DFT results

Formula  Symmetry  Method  Calculated band gap Eg [eV]
Ag2CdGeSe2S2  C2  r2SCAN+D3(BJ)  0.64